## In3ZnLa6Ag3Se16 (R3c, rhombohedral), temperature: 300
Boltzmann equation in PET-MAD, on a structure that the potential relaxed and DFT didn't results
κC/(κP + κC) at room temperature (phonon BTE, ML potential): 61.12 %
relative weight of the four-phonon channel in the scattering of phonons that carry heat, from MLIP-based Boltzmann transport at room temperature: 14.2 %
phonon MFP at 50% of cumulative κL at room temperature from the Boltzmann transport equation with an MLIP: 13.0 nm
aa component of the lattice thermal conductivity tensor at room temperature (phonon Boltzmann equation, ML interatomic potential): 0.41 W m⁻¹ K⁻¹
MLIP-BTE κl ∥ b at room temperature: 0.41 W m⁻¹ K⁻¹
c-axis phonon thermal conductivity κph at room temperature (Boltzmann transport equation, MLFF): 0.44 W m⁻¹ K⁻¹